Calculated properties

Y5CS5 (P-1); HSE06; density of states N(E) averaged over approximately EF ± 0.4 eV 0.180 states/eV per atom